DFT results

[r2SCAN+rVV10] ordered GeSe0.75S0.25 [P-1, triclinic], Ru-for-Ge substitution, an ordered alloy, on the 2i site with 1 S + 2 Se neighbours at a mean 2.53 Å (remark: the spin is unsure): unpaired electrons (charge 0) = 0.0, unpaired electrons (charge -1) = 1, local moment on the Ru atom (charge -1, in its PAW sphere) = 0.40 μB
[r²SCAN] YAG (Al5O12Y3), Pd-for-Al substitution, on the 16a site with 6 O neighbours at a mean 1.92 Å (remark: the spin is unsure): unpaired electrons (charge +1) = 0.0, unpaired electrons (charge 0) = 1, unpaired electrons (charge -1) = 2, unpaired electrons (charge -2) = 1, unpaired electrons (charge -3) = 0.0, local moment on the Pd atom (charge 0, in its PAW sphere) = 0.63 μB